First-principles data

At the RPBE ΔSCF on r2SCAN+rVV10 geometries level, a C atom (in C4H9O; bonded to 3 H and C) of reacted butanal (turned into C4H9O (with H from the slab, on Ru)) on Ru(0001), with a full layer of H in fcc hollows (coverage 0.99 per nm²) (remark: its lab check passed, but had no case like this; other products may be lower; the hole is probably overscreened in this small cell) shows an EB(C 1s) (EF = 0, calibrated to one experimental line) of 284.90 eV.
At the r2SCAN ΔSCF on r2SCAN+rVV10 geometries level, a C atom (bonded to O and Co, and to 3 Ir of the surface) of intact adsorbed CoCp(CO)2 on clean Ir(111) (surface coverage 0.98 nm⁻²) (remark: its lab check passed, but had no case like this; partly dissociated, with a bond stretched by over 18%; at best metastable, as a reacted form is lower) shows an EB(C 1s) (EF = 0, calibrated to one experimental line) of 285.07 eV.
According to HSE06 ΔSCF on r2SCAN+rVV10 geometries, a C atom (bonded to 3 H and N; one of 3 alike) of intact adsorbed NMe3 on dehydrated amorphous SiO₂ with strained, exposed Si sites and 1.4 free OH/nm² (surface coverage 0.69 nm⁻²) (remark: its lab check passed, but had no case like this; one small patch, and a learned potential made the glass; the surface is metastable, as it has a lower form) has a C 1s BE (vs. E_vac of the adsorbate-free surface, one-point calibration to experiment) of 292.42 eV.
At the RPBE ΔSCF on r2SCAN+rVV10 geometries level, a C atom (in C2H6Ga; bonded to 3 H and Ga, and to Mo of the surface) of the adsorbed product of the step GaMe3 → GaMe2* + Me* on clean Mo(110) (surface coverage 0.89 nm⁻²) (remark: its lab check passed, but had no case like this; the product may have lower forms) shows an EB(C 1s) (EF = 0, calibrated to one experimental line) of 283.50 eV.
According to HSE06 ΔSCF on r2SCAN+rVV10 geometries, a C atom (in C7H10Ru; bonded to 2 H and 2 C) of the adsorbed product of the step Si-H* + Ru(EtCp)(dmpd) → Si-Ru(EtCp)* + Hdmpd (dmpd = 2,4-dimethylpentadienyl) on Si(100)-(2×1):H with H–Si–Si–H dimers (surface coverage 0.85 nm⁻²) (remark: its lab check passed, but had no case like this; the product may have lower forms) has a C 1s BE (vs. E_vac of the adsorbate-free surface, one-point calibration to experiment) of 290.24 eV.
According to r2SCAN ΔSCF on r2SCAN+rVV10 geometries, a C atom (in C5H9O2; bonded to 2 O and C) of reacted tBuCOOH (split into C5H9O2 (on Hf) and H (on O)) on monoclinic HfO₂(-111) hydroxylated to 2.3 bridged and 2.3 terminal OH groups/nm² (surface coverage 0.76 nm⁻²) (remark: its lab check passed, but had no case like this; other products may be lower; less sure, as electrons probably drifted into a level that the hole pulls down) has a C 1s BE (vs. E_vac of the adsorbate-free surface, one-point calibration to experiment) of 293.54 eV.
At the r2SCAN ΔSCF on r2SCAN+rVV10 geometries level, a C atom (in C13H17HfO; bonded to 3 C) of the adsorbed product of the step O-H* + Hf(MeCp)2Me(OMe) → O-Hf(MeCp)2(OMe)* + CH4 on hydroxylated α-Al2O3(0001), with 15.3 bridging OH per nm² (coverage 0.73 per nm²) (remark: its lab check passed, but had no case like this; the product may have lower forms) shows a C 1s BE (vs. E_vac of the adsorbate-free surface, one-point calibration to experiment) of 287.28 eV.
According to PBEsol ΔSCF on r2SCAN+rVV10 geometries, a C atom (bonded to H and 2 C, and to Ru of the surface; one of 4 alike) of intact adsorbed HfCp(NMe2)3 on bare RuAl(110) (coverage 1.00 per nm²) (remark: its lab check passed, but had no case like this; partly dissociated, with a bond stretched by over 18%; at best metastable, as a reacted form is lower) has an EB(C 1s) (EF = 0, calibrated to one experimental line) of 284.02 eV.
At the PBEsol ΔSCF on r2SCAN+rVV10 geometries level, a C atom (bonded to H, N and 2 C; C-N 1.45 Å, C-C 1.52 to 1.53 Å) of gaseous N,N'-diisopropyl-N'',N''-dimethylguanidine (Hguan) (isolated molecule) shows a C 1s ionization potential (IP, relative to vacuum, aligned to one experimental line) of 290.93 eV and a ΔBE(C 1s) vs. gas-phase CH₄ (reference C bonded to 4 H) of 0.09 eV.
At the r2SCAN ΔSCF on r2SCAN+rVV10 geometries level, a C atom (in C6H18N3O3Zr; bonded to 3 H and N; one of 5 alike) of the adsorbed product of the step O-Zr(NMe2)3* + O3 → O-Zr(NMe2)2(NMeCH2-OOOH)* (earlier: Zr(NMe2)4 binds at O-H and loses NMe2 as HNMe2) on OH-terminated m-ZrO₂(-111) (4.5 bridging OH nm⁻²) (surface coverage 0.75 nm⁻²) (remark: its lab check passed, but had no case like this; the product may have lower forms) shows a C 1s BE (vs. E_vac of the adsorbate-free surface, one-point calibration to experiment) of 290.45 eV.
At the PBEsol ΔSCF on r2SCAN+rVV10 geometries level, a C atom (in C2H6N; bonded to 3 H and N; one of 2 alike) of the adsorbed product of the step SiMe3(NMe2) → SiMe3* + NMe2* on clean MgO(100) (surface coverage 0.71 nm⁻²) (remark: its lab check passed, but had no case like this; the product may have lower forms) shows a C 1s BE (vs. E_vac of the adsorbate-free surface, one-point calibration to experiment) of 288.95 eV.
According to r2SCAN ΔSCF on r2SCAN+rVV10 geometries, a C atom (bonded to 2 H, O and C) of gaseous butanol (BuOH) (isolated gas-phase molecule) has a C 1s ionization potential (IP, relative to vacuum, aligned to one experimental line) of 292.09 eV, a ΔBE(C 1s) vs. gas-phase CH₄ (reference C bonded to 4 H) of 1.25 eV, an initial-state C 1s chemical shift referenced to C bonded to 4 H atoms in the free CH₄ molecule of 1.78 eV and a final-state relaxation contribution to the C 1s chemical shift from carbon bonded to 4 hydrogen atoms in the free CH₄ molecule of -0.53 eV.